Computed values

compound	symmetry	system	method	remark	result
Si3CGe2	I-4m2	-	r2SCAN+rVV10	doubtful	electronic DOS in a window of about ±0.2 eV centered on the Fermi energy 0.044 states/eV per atom
RbTaF3	Pm-3m, No. 221	in the unit cell of RbVF3	PBE	doubtful: a missing or small moment may come from starting with too little spin, or none	electronic DOS in a window of about ±0.4 eV centered on the Fermi energy 0.859 states/eV per atom; stiffness matrix element C11 194.2 GPa; stiffness matrix element C12 72.40 GPa; stiffness matrix element C44 -15.91 GPa